First-principles data

| Formula | Symmetry | System | Functional | Calculated direct band gap [eV] |
|---|---|---|---|---|
| (11-20) rhombohedral InSbTe2 surface | R3m, #160 | slab thickness = 10.7 Å | sX-LDA | 0.269 |